First-principles data

B2GP-PLYP-D3(BJ)//ωB97X-D3(BJ) run on gas-phase dissociative ionization e⁻ + SiI(NMe2) → SiI + NMe2⁺ (rearranged) + 2 e⁻ (remark: not checked against measurements) finished: thermochemical threshold energy at 0 K = 9.66 eV
HSE06 on r2SCAN geometries run on amorphous In-Ga oxide (In:Ga = 1:5), O atom (bonded to 4 Ga; 3.01 Å from the defect) at interstitial H (charge +1; as a hydroxyl; nearest metals Ga at 2.4 Å, Ga at 2.5 Å, Ga at 2.9 Å, In at 3.0 Å and Ga at 3.1 Å) (remark: such values missed their lab check; a learned potential made the glass; includes a lasting rearrangement of the glass; the sign means little, as η is near 1) finished: quadrupole coupling C_Q of ¹⁷O = -2.98 MHz
binary-encounter-Bethe (BEB) theory on G0W0 levels//ωB97X-D3(BJ) run on gaseous GeMe3(acac), name: (acetylacetonato)trimethylgermane (remark: not checked against measurements) finished: electron energy at the peak of the ionization cross section = 74 eV
ωB97X-D3(BJ) run on the transition state of the gas-phase protolysis Pt(OH)F5 + H2O → Pt(OH)2F4 + HF, triplet path, step 1 of 2 finished: H-F distance (bond that the reaction forms) = 0.95 Å, H-F Mayer bond order (bond that the reaction forms) = 0.88